{"formula": "tetragonal ScYAs2(110) surface", "sg": "P4/mmm", "case": "film thickness 11.2 Å", "xc": "DFT (PBEsol)", "surface energy [J/m²]": 0.74}
{"formula": "Ti", "case": "(0001) film, about 14 Å thick, with Co for the outermost Ti", "xc": "DFT (PBE)", "work function [eV]": 4.11}